Simulation summary

When an O atom (neighbours Zn at 1.97 Å (which has 4 O), Zn at 2.03 Å (5 O), In at 2.16 Å (6 O), In at 2.17 Å (6 O); 2.36 Å from the defect) at interstitial H (charge 0; as H on metal; nearest metals Zn at 1.8 Å, Zn at 1.9 Å, Zn at 2.4 Å, In at 2.6 Å and In at 2.9 Å) in a-InZnO (In:Zn = 2:1) is calculated with r2SCAN (remark: a learned potential made the glass; the structure isn't a minimum in HSE06; this form is never the stable one in HSE06), the isotropic ¹⁷O hyperfine coupling is -23.2 MHz, the principal ¹⁷O hyperfine value (smallest in size) is -9.7 MHz, the principal ¹⁷O hyperfine value (middle in size) is -9.8 MHz and the principal ¹⁷O hyperfine value (largest in size) is -49.9 MHz. We ran HSE06 on r2SCAN geometries on an O atom (neighbours Ga at 1.82 Å (which has 3 O), Ga at 1.86 Å (4 O), Ga at 2.35 Å (5 O); 2.84 Å from the defect) at an O vacancy holding one H (charge 0; as H on metal; the missing O was bonded to 3 Ga and 1 Zn; nearest metals Ga at 1.6 Å, Ga at 1.9 Å, Ga at 2.3 Å, Zn at 2.7 Å and Ga at 3.4 Å) in a-GaZnO (Ga:Zn = 5:1) (remark: not checked against measurements; a learned potential made the glass; this form is never the stable one in HSE06) and found that its isotropic ¹⁷O hyperfine coupling is -64.0 MHz, its principal ¹⁷O hyperfine value (smallest in size) is -43.0 MHz, its principal ¹⁷O hyperfine value (middle in size) is -44.0 MHz and its principal ¹⁷O hyperfine value (largest in size) is -106 MHz. When an O atom (neighbours Ga at 1.82 Å (which has 3 O), Zn at 1.95 Å (5 O), Zn at 1.96 Å (4 O); 3.78 Å from the defect) at interstitial H (charge 0; as a hydroxyl; nearest metals Ga at 2.4 Å, Zn at 2.5 Å, Ga at 2.6 Å, Zn at 2.7 Å and Zn at 2.8 Å) in a-GaZnO (Ga:Zn = 1:2) is calculated with HSE06 on r2SCAN geometries (remark: not checked against measurements; a learned potential made the glass; this form is never the stable one in HSE06), the isotropic ¹⁷O hyperfine coupling is -73.0 MHz, the principal ¹⁷O hyperfine value (smallest in size) is -59.0 MHz, the principal ¹⁷O hyperfine value (middle in size) is -59.0 MHz and the principal ¹⁷O hyperfine value (largest in size) is -101 MHz. We ran r2SCAN on an O atom (neighbours Ga at 1.82 Å (which has 4 O), Zn at 1.92 Å (4 O), In at 2.06 Å (6 O); 2.37 Å from the defect) at interstitial H (charge 0; as H on metal; nearest metals Zn at 1.7 Å, Ga at 2.4 Å, Zn at 2.5 Å, Ga at 2.8 Å and In at 3.0 Å) in InGaZnO₄ (amorphous, quench rate = 270 K/ps) (remark: a learned potential made the glass; the structure isn't a minimum in HSE06; this form is never the stable one in HSE06) and found that its isotropic ¹⁷O hyperfine coupling is -33.4 MHz, its principal ¹⁷O hyperfine value (smallest in size) is -6.7 MHz, its principal ¹⁷O hyperfine value (middle in size) is -6.8 MHz and its principal ¹⁷O hyperfine value (largest in size) is -86.6 MHz. We ran HSE06 on r2SCAN geometries on an O atom (neighbours Ga at 1.79 Å (which has 3 O), In at 2.08 Å (6 O), In at 2.15 Å (5 O); 2.95 Å from the defect) at an O vacancy (charge +1; the missing O was bonded to 1 In and 2 Ga; nearest metals In at 1.5 Å, Ga at 1.8 Å, Ga at 3.5 Å, Ga at 3.5 Å and In at 3.5 Å) in a-InGaO (In:Ga = 1:1) (remark: not checked against measurements; a learned potential made the glass; this form is never the stable one in HSE06) and found that its isotropic ¹⁷O hyperfine coupling is -19.3 MHz, its principal ¹⁷O hyperfine value (smallest in size) is -7.8 MHz, its principal ¹⁷O hyperfine value (middle in size) is -8.2 MHz and its principal ¹⁷O hyperfine value (largest in size) is -41.9 MHz. When an O atom (neighbours Ga at 1.84 Å (which has 3 O), Zn at 1.95 Å (4 O), Zn at 1.96 Å (4 O); 2.88 Å from the defect) at an O vacancy (charge +1; the missing O was bonded to 1 Ga and 2 Zn; nearest metals Ga at 1.8 Å, Zn at 2.0 Å, Zn at 2.7 Å, Zn at 2.8 Å and Zn at 2.8 Å) in a-GaZnO (Ga:Zn = 1:5) is calculated with r2SCAN (remark: not checked against measurements; a learned potential made the glass; this form is never the stable one in HSE06), the isotropic ¹⁷O hyperfine coupling is -41.2 MHz, the principal ¹⁷O hyperfine value (smallest in size) is -27.7 MHz, the principal ¹⁷O hyperfine value (middle in size) is -28.0 MHz and the principal ¹⁷O hyperfine value (largest in size) is -68.0 MHz. When an O atom (neighbours Ga at 1.86 Å (which has 3 O), In at 2.10 Å (5 O), In at 2.16 Å (5 O); 3.18 Å from the defect) at an O vacancy holding one H (charge 0; as H on metal; the missing O was bonded to 2 In and 1 Ga; nearest metals In at 1.9 Å, In at 2.0 Å, Ga at 2.7 Å, In at 3.4 Å and In at 3.6 Å) in amorphous In-Ga oxide (In:Ga = 2:1) is calculated with LAK on r2SCAN geometries (remark: not checked against measurements; a learned potential made the glass; it may ionize in a larger cell; this form is never the stable one in HSE06), the isotropic ¹⁷O hyperfine coupling is -41.7 MHz, the principal ¹⁷O hyperfine value (smallest in size) is -28.7 MHz, the principal ¹⁷O hyperfine value (middle in size) is -29.1 MHz and the principal ¹⁷O hyperfine value (largest in size) is -67.3 MHz. We ran HSE06 on r2SCAN geometries on an O atom (neighbours Ga at 1.92 Å (which has 3 O), In at 2.16 Å (5 O), Zn at 2.19 Å (5 O), In at 2.32 Å (6 O); 3.04 Å from the defect) at an O vacancy holding one H (charge 0; as H on metal; the missing O was bonded to 2 In, 1 Ga and 1 Zn; nearest metals Ga at 1.9 Å, In at 2.4 Å, Zn at 2.5 Å, In at 2.6 Å and In at 3.6 Å) in a-In–Ga–Zn–O with cation ratio In:Ga:Zn = 3:2:1 (remark: not checked against measurements; a learned potential made the glass; it may ionize in a larger cell; this form is never the stable one in HSE06) and found that its isotropic ¹⁷O hyperfine coupling is -37.5 MHz, its principal ¹⁷O hyperfine value (smallest in size) is -30.1 MHz, its principal ¹⁷O hyperfine value (middle in size) is -30.6 MHz and its principal ¹⁷O hyperfine value (largest in size) is -51.8 MHz.